DFT results

## α-quartz SiO2 (#154), H_i migration, path: the lowest for long-range travel along one line, charge -1
DFT (r2SCAN) results
remark: a rival form or path lies close; not checked against measurements
migration volume (positive if pressure raises the barrier): -5.4 Å³
slope of the migration barrier with tensile biaxial strain in the (001) plane: 40 meV/%
slope of the migration barrier with tensile strain under uniaxial stress along [100] (minimum over orientations): 14 meV/%
slope of the migration barrier with tensile strain under uniaxial stress along [100] (maximum over orientations): 22 meV/%

## Si, Co_i migration, path: the lowest for long-range travel, charge +1
hybrid DFT (HSE06) results
remark: the same calculation in r2SCAN missed its lab check
migration volume (positive if pressure raises the barrier): 4.2 Å³
slope of the migration barrier with tensile biaxial strain in the (001) plane (minimum over orientations): -39 meV/%
slope of the migration barrier with tensile biaxial strain in the (001) plane (maximum over orientations): -28 meV/%
slope of the migration barrier with tensile strain under uniaxial stress along [110] (minimum over orientations): -24 meV/%
slope of the migration barrier with tensile strain under uniaxial stress along [110] (maximum over orientations): -13 meV/%

## 4H-SiC (#186), V_Si-mediated P_Si diffusion, path: the lowest for long-range travel within one plane, charge +1
DFT-PBEsol results
remark: a change of spin could lower the barrier; a rival form or path lies close; not checked against measurements
migration volume (positive if pressure raises the barrier): 10.1 Å³
slope of the migration barrier with tensile biaxial strain in the (001) plane: -84 meV/%
slope of the migration barrier with tensile strain under uniaxial stress along [100] (minimum over orientations): -93 meV/%
slope of the migration barrier with tensile strain under uniaxial stress along [100] (maximum over orientations): 87 meV/%

## Rh (Fm-3m), Re migration by the vacancy mechanism, path: the lowest for long-range travel, on Rh's site, paired with a vacancy of Rh
RPBE results
remark: a rival form or path lies close; the same calculation in PBEsol missed its lab check
migration volume (positive if pressure raises the barrier): 3.1 Å³
slope of the migration barrier with tensile biaxial strain in the (111) plane (minimum over orientations): -89 meV/%
slope of the migration barrier with tensile biaxial strain in the (111) plane (maximum over orientations): -47 meV/%
slope of the migration barrier with tensile strain under uniaxial stress along [100] (minimum over orientations): -115 meV/%
slope of the migration barrier with tensile strain under uniaxial stress along [100] (maximum over orientations): 30 meV/%

## theta-Al2O3 (C2/m), Si migration by the vacancy mechanism, path: the lowest for long-range travel along one line, on Al's site, paired with a vacancy of Al, charge -2
hybrid DFT (HSE06) results
remark: a rival form or path lies close; not checked against measurements
migration volume (positive if pressure raises the barrier): 1.4 Å³
slope of the migration barrier with tensile biaxial strain in the (001) plane: -169 meV/%
slope of the migration barrier with tensile strain under uniaxial stress along [100]: 56 meV/%

## fluorite-type CoSi2 (#225), V_Co-mediated Al_Co diffusion, path: the lowest for long-range travel
DFT (r2SCAN) results
remark: a rival form or path lies close; not checked against measurements
migration volume (positive if pressure raises the barrier): 4.8 Å³
slope of the migration barrier with tensile biaxial strain in the (001) plane (minimum over orientations): -129 meV/%
slope of the migration barrier with tensile biaxial strain in the (001) plane (maximum over orientations): 18 meV/%
slope of the migration barrier with tensile strain under uniaxial stress along [100] (minimum over orientations): -56 meV/%
slope of the migration barrier with tensile strain under uniaxial stress along [100] (maximum over orientations): 36 meV/%

## GaN, Zr_i migration, path: the lowest for long-range travel within one plane, charge +2
DFT (r2SCAN) results
remark: a rival form or path lies close; a doubtful electronic state; not checked against measurements
migration volume (positive if pressure raises the barrier): 0.1 Å³
slope of the migration barrier with tensile biaxial strain in the (001) plane: 87 meV/%
slope of the migration barrier with tensile strain under uniaxial stress along [100] (minimum over orientations): 14 meV/%
slope of the migration barrier with tensile strain under uniaxial stress along [100] (maximum over orientations): 60 meV/%

## monoclinic ZrO2, Ti_i migration, path: the lowest for long-range travel along one line, charge +4
hybrid DFT (HSE06) results
remark: a rival form or path lies close; not checked against measurements
migration volume (positive if pressure raises the barrier): 5.5 Å³
slope of the migration barrier with tensile biaxial strain in the (001) plane: 29 meV/%
slope of the migration barrier with tensile strain under uniaxial stress along [100]: 25 meV/%